Calculated properties

According to DFT-r2SCAN, ZnCd4MgSe6 (P3m1, trigonal) has a lowest optical-branch frequency at the BZ center (negative for an imaginary mode) of 23.06 cm-1, a lattice thermal conductivity (κ_xx + κ_yy + κ_zz)/3 at 300 K of 4.643 W/mK, a κ_ph(300 K) perpendicular to the c axis of 5.037 W/mK and a mean κ_lat of the monoisotopic crystal at T = 300 K of 4.750 W/mK.

At the DFT-r2SCAN level, Pb2HgICl3 (Cm, monoclinic) shows a ρ of 5.317 g/cm³, a mean NN distance of 2.955 Å, a length of lattice vector a of 16.86 Å, a lattice parameter b of 4.429 Å, a lattice parameter c of 7.983 Å and a β (conventional cell) of 117.3 degrees.

According to DFT-PBEsol, AgScSSe (R3m, rhombohedral) has a computed E_g^dir of 1.608 eV.

According to optB88-vdW, ordered GaP0.5Sb0.5 (P3m1, trigonal) (+0.5% strain applied along the [1-100] axis) has a density of states within about 0.2 eV of the Fermi energy of 0.042 states/eV per atom.